Calculated properties

In, (001) film, about 7 Å thick, with Fe for the outermost In by optB86b-vdW -> degree of spin polarisation around E$_{F}$ -33.39 %, maximum local spin moment 2.643 Bohr magnetons
ferroelectric lithium tantalate in R3c, #161 by LDA -> C$_{44}$ 102.5 GPa, Poisson's ratio from the Hill-averaged bulk and shear moduli 0.225, polycrystalline longitudinal sound velocity 5.886 km/s, polycrystalline transverse sound velocity 3.508 km/s, Debye temperature from elastic constants 533.8 K; vs lab value: C44 = 96 GPa (single crystal, 298 K, constant field), Poisson's ratio = 0.207 (trigonal, 298 K, Hill average of measured adiabatic single-crystal elastic constants), longitudinal speed of sound = 6.19 km/s (acoustic velocity for backward Brillouin scattering), transverse speed of sound = 3.514 km/s (trigonal, 298 K, Hill average of measured adiabatic single-crystal elastic constants), Debye temperature = 452 K (diffraction, tantalum-rich crystal, X-ray Debye-Waller factor)